Simulation summary

PBEsol ΔSCF on r2SCAN+rVV10 geometries run on Al(111) (clean surface), surface Al atom (bonded to 9 Al, and to Co of the adsorbate; 0.2 Å above the adsorbate-free surface's top heavy atom; one of 3 alike) beside intact adsorbed CoCp(CO)2, adsorption density 0.91 nm⁻² (remark: its lab check passed, but had no case like this; partly dissociated, with a bond stretched by over 18%) finished: core-level Al 2p3/2 binding energy (from the Fermi level, calibrated to one measured line) = 72.67 eV, core-level Al 2p3/2 binding-energy shift (relative to the substrate's own line) = 0.03 eV
HSE06 on r2SCAN+rVV10 geometries run on Gd substituting for Hf at a (011)-oriented head-to-tail 90° domain wall in ferroelectric orthorhombic Hf₀.₅Zr₀.₅O₂ (Pca21), a twin that exchanges b and c, by the operation (a,c,b), cations ordered in planes that alternate along a, charge -1, defect at (0, 0, 0) of the non-polar parent's cell, one defect per 75 Å² of wall (remark: not checked against measurements; the periodic cell distorts the wall's potential step; the wall slides freely from some places; a deeper place may be missing; uncorrected for its images' field, which can attract the wall) finished: binding energy to the wall (positive if they attract) = 0.067 eV